| Crystal | Space group | System | Functional | Remark | Change in unrelaxed cleavage energy per Pd atom with respect to the pristine crystal [eV] | Critical stress σ_c for rigid cleavage, estimated at the r²SCAN peak-stress opening [GPa] | Relative change in peak traction compared with the pure crystal, estimated at the r2SCAN peak opening [%] |
|---|---|---|---|---|---|---|---|
| cubic copper (Cu) | Fm-3m | (111) cleavage with Pd replacing Cu atoms at the fracture plane, Pd areal density 4.52 nm⁻², i.e. 1 per 4 in-plane primitive cells, uncharged cell, interlayer spacing 2.06 Å at the cut | RPBE on rescaled r2SCAN geometries | not checked against measurements | -0.07 | 17.4 | 0.4 |
| cubic aluminium (Al) | Fm-3m | (111) cleavage with Pd replacing Al atoms at the fracture plane, Pd areal density 3.63 nm⁻², i.e. 1 per 4 in-plane primitive cells, uncharged cell, interlayer spacing 2.30 Å at the cut | r2SCAN+rVV10 on r2SCAN geometries | not checked against measurements | 0.07 | 14.5 | 3.8 |